DFT results

Calculations on substitutional N on the S site (N_S) (next to 3 Nb) in NbWS2Se2 (P3m1, #156) (substituted fraction x = 1/8) with PBE+D3(BJ) yield a lattice constant a of 3.271 Å, a lattice constant c of 12.39 Å, a mean distance from the doped site to its 3 nearest neighbours of 2.005 Å and a change in volume per atom of -0.602 %. Calculations on substitutional Au on the Ni site (Au_Ni) (site 2 of 3) in Ni3Al5 (P4/mmm, #123) (16.7% Au substitution) with revPBE yield a density of states within about 0.4 eV of the Fermi level of 0.378 states/eV per atom. With hybrid DFT (HSE06), we obtain for CsNiCl3 (P63/mmc, #194) a net moment of 0.40 μB/atom. Calculations on the (100) surface of Si5C (I-4m2) (7.1 Å film, hydrogen-capped) with DFT (r2SCAN) yield a surface energy relative to the bulk and H2 molecules of -0.355 J/m². With HSE06@PBE, we obtain for the (11-20) surface of Al2CO (P-6m2) (8.6 Å film) a calculated smallest direct gap of 3.630 eV. With DFT (r2SCAN), we obtain for the (010) surface of WSiGe (Pmmn) (4.0 Å film) (remark: doubtful: it includes the strain energy of another functional's geometry) a surface energy of 2.00 J/m2. Calculations on the (100) surface of LaAlO3 (I4/mcm) (5.4 Å film) with DFT (PBE) yield a calculated band gap of 3.56 eV. As measured, bulk LaAlO3 (perovskite, R-3c) has a band gap of 5.6 eV. With DFT (LDA), we obtain for a neutral Al vacancy (site 1 of 2) in Al2B3N5 (R3m) (40-atom cell, from the pure elements) (remark: doubtful: it includes the strain energy of another functional's geometry) a defect formation energy of 7.64 eV. With DFT (PBEsol), we obtain for a (110) surface slab of InPbTe2 (thickness ≈ 13 Å, indexed as {100} in the underlying cubic cell, Sr substituted for the outermost Pb) a work function of 3.95 eV. With DFT (PBEsol), we obtain for the (11-20) face of GeSiCSn (R3m, #160) (film 3.8 angstroms in thickness) an electron affinity of 4.10 eV. Calculations on CuRh2S4 (I41/amd, #141) with DFT (PBE) yield a lattice constant a of 6.977 Å and a lattice constant c of 9.867 Å. With HSE06@PBE, we obtain for the (010) face of GaAl3N4 (Cm, #8) (film 4.7 angstroms in thickness) an ionization energy of 6.29 eV. Calculations on a 2D sheet of YCl with DFT (PBEsol) yield a lattice constant a of 3.661 Å and a height between the outermost atoms of 6.316 Å. Calculations on the (010) face of CrF2 (P21/c, #14) (film 9.3 angstroms in thickness) with DFT (PBEsol) yield a net moment of 1.33 μB/atom. With rev-vdW-DF2, we obtain for Bi substituting for Sb (site 2 of 2) in GeSb2Se2Te2 (R3m) (1 in 8) a lattice constant a of 4.173 Å, a lattice constant c of 39.93 Å, a mean distance from the doped site to its 6 nearest neighbours of 3.051 Å and a change in volume per atom of 0.657 %. Calculations on a neutral O interstitial (O_i) in InScO3 (P63/mmc, #194) (30-atom cell, μi = μi(pure element)) with PBE+rVV10L (remark: doubtful: it includes the strain energy of another functional's geometry) yield a defect formation energy of 1.16 eV.